Compound	Space group	Theory	Bulk modulus [GPa]
BiNb2Ti	Cmcm	r2SCAN meta-GGA	111
CeB2O4F	Pbca	r2SCAN+U	88